Computed values

We ran DFT-PBEsol on trigonal Mg<sub>5</sub>CdSSe<sub>5</sub> (P3m1) (remark: without LO-TO splitting) and found that its highest-frequency Γ mode without LO–TO splitting is 362 cm^-1.
We ran SevenNet-l3i5 (machine-learned potential) on rhombohedral TmLiSe<sub>2</sub> (R-3m) (remark: without LO-TO splitting) and found that its highest-frequency Γ mode without LO–TO splitting is 226 cm^-1.
We ran PET-OMat-S (machine-learned potential) on Ga4P3Bi (I-42m) (remark: without LO-TO splitting) and found that its highest-frequency Γ mode without LO–TO splitting is 341 cm^-1.
When monoclinic YNa<sub>2</sub>SbTe<sub>4</sub> (P2/m) is calculated with DFT-PBEsol (remark: without LO-TO splitting), the highest-frequency Γ mode without LO–TO splitting is 180 cm^-1.
We ran HSE06+D3(BJ) on monoclinic C<sub>2</sub>H<sub>4</sub>N<sub>2</sub>S<sub>2</sub> (P2<sub>1</sub>/c) (under 4 GPa pressure) (remark: without LO-TO splitting) and found that its highest-frequency Γ mode without LO–TO splitting is 3214 cm^-1.
When orthorhombic Al<sub>5</sub>GaAs<sub>6</sub> (Pmm2) (under 1 GPa pressure) is calculated with DFT-PBEsol (remark: without LO-TO splitting), the highest-frequency Γ mode without LO–TO splitting is 383 cm^-1.
When rhombohedral GaLi<sub>2</sub>Ba (R-3m) is calculated with PET-OMAD-S (machine-learned potential) (remark: without LO-TO splitting), the highest-frequency Γ mode without LO–TO splitting is 346 cm^-1.
We ran DFT-PBEsol on Mn5CoZn4 (P4/mmm) (remark: without LO-TO splitting) and found that its highest-frequency Γ mode without LO–TO splitting is 276 cm^-1.
When tetragonal CoNiMo<sub>2</sub> (P4/mmm) is calculated with MACE-MPA-0 (machine-learned potential) (remark: without LO-TO splitting), the highest-frequency Γ mode without LO–TO splitting is 225 cm^-1.
We ran SevenNet-l3i5 (machine-learned potential) on hexagonal GaAu<sub>2</sub>Cd (P6<sub>3</sub>/mmc) (remark: without LO-TO splitting) and found that its highest-frequency Γ mode without LO–TO splitting is 134 cm^-1.
We ran DFT-PBEsol on ZnScPdNi (F-43m) (remark: without LO-TO splitting) and found that its highest-frequency Γ mode without LO–TO splitting is 249 cm^-1.
We ran DFT-PBEsol on tetragonal Ba<sub>2</sub>PH (P4/nmm) (remark: without LO-TO splitting) and found that its highest-frequency Γ mode without LO–TO splitting is 953 cm^-1.
When TiNbNi2Al4 (Pmm2) is calculated with DFT-PBEsol (remark: without LO-TO splitting), the highest-frequency Γ mode without LO–TO splitting is 386 cm^-1.
When rhombohedral Al<sub>4</sub>GaP<sub>4</sub>Sb (R3m) is calculated with PET-OMAD-S (machine-learned potential) (remark: without LO-TO splitting), the highest-frequency Γ mode without LO–TO splitting is 447 cm^-1.
When monoclinic As<sub>2</sub>SeS<sub>2</sub>O<sub>2</sub> (C2/c) is calculated with MACE-MPA-0+D3(BJ) (machine-learned potential) (remark: without LO-TO splitting), the highest-frequency Γ mode without LO–TO splitting is 848 cm^-1.
When rhombohedral HgCd<sub>3</sub>S<sub>2</sub>Se<sub>2</sub> (R3m) is calculated with PET-OMat-S (machine-learned potential) (remark: without LO-TO splitting), the highest-frequency Γ mode without LO–TO splitting is 266 cm^-1.
When cubic ordered Hf<sub>0.5</sub>Zr<sub>0.5</sub>Ni<sub>2</sub> (F-43m) is calculated with SevenNet-l3i5 (machine-learned potential) (remark: without LO-TO splitting), the highest-frequency Γ mode without LO–TO splitting is 325 cm^-1.
We ran AM05 on rhombohedral PtSrBr<sub>6</sub> (R-3) (remark: without LO-TO splitting) and found that its highest-frequency Γ mode without LO–TO splitting is 228 cm^-1.
We ran SevenNet-l3i5 (machine-learned potential) on trigonal VBaNaF<sub>6</sub> (P312) (remark: without LO-TO splitting) and found that its highest-frequency Γ mode without LO–TO splitting is 503 cm^-1.
We ran DFT-PBEsol on rhombohedral In<sub>2</sub>LaNaCl<sub>6</sub> (R3) (remark: without LO-TO splitting) and found that its highest-frequency Γ mode without LO–TO splitting is 252 cm^-1.
We ran DFT-r2SCAN on monoclinic Mg<sub>2</sub>BaSi<sub>2</sub>O<sub>7</sub> (C2/c) ((001) biaxial strain, ε<sub>∥</sub> = +4.5%, ε<sub>⊥</sub> = 0) (remark: without LO-TO splitting) and found that its highest-frequency Γ mode without LO–TO splitting is 1043 cm^-1.
We ran PET-OMAD-S (machine-learned potential) on orthorhombic Al<sub>3</sub>Ga<sub>5</sub>NSb<sub>7</sub> (Pmm2) (remark: without LO-TO splitting) and found that its highest-frequency Γ mode without LO–TO splitting is 484 cm^-1.
When ZnMnO3 (Cmcm) is calculated with DFT-PBEsol (remark: without LO-TO splitting), the highest-frequency Γ mode without LO–TO splitting is 926 cm^-1.
We ran DFT-PBEsol on Bi2Cu3KRb2 (R-3m, #166) (remark: without LO-TO splitting) and found that its highest-frequency Γ mode without LO–TO splitting is 220 cm^-1.